Ca3Ga3Ge2NbO14 (P321) by HSE => atomic volume 13 A^3/atom
Na7CuMo4O16(001) surface (P2/m) by r²SCAN => ionization potential (IP) 4.3 eV
Ni3B4(150) surface (Immm), spin polarization neglected by GGA-PBEsol => surface energy γ 1.5 J/m²
Li3CuGa2Al2Ge8N16 (P1) by r²SCAN => energy relative to the most stable decomposition products 14 meV/atom
Na2ZnSiO4 (Pc) by r²SCAN => crystallographic density Dx 3.39 g/cm^3, energy relative to the most stable decomposition products -19 meV/atom, energy of cohesion 4.80 eV/atom [measured: density = 3.4 g/cm³ (single crystal)]
TiWMnCo3Ge3 (Pmn21) by r²SCAN => crystallographic density Dx 8.72 g/cm^3, energy relative to the most stable decomposition products 91 meV/atom, energy of cohesion 4.88 eV/atom, density of states at the Fermi level 0.08 per eV per atom
CuScTi2S6 (I41/amd) by r²SCAN => atomic volume 19 A^3/atom
Sm4Re3Al5(10-1) surface (P21) by r²SCAN => surface energy γ 1.5 J/m²